Calculations on CeFe2Ge2 (No. 139) with DFT-r2SCAN yield an enthalpy of formation of -0.44 eV/atom.
Calculations on Cs4Rb6Cd2O7 (P-1) with DFT-r2SCAN yield a magnetic moment per atom of 0.00 μB/atom.
Calculations on Na<sub>3</sub>TaI<sub>2</sub>F<sub>6</sub> (P-3, trigonal) with DFT-r2SCAN yield a magnetic moment per atom of 0.00 μB/atom.
With DFT-r2SCAN, we obtain for SrZrF6 (Cmme) an enthalpy of formation of -4.16 eV/atom.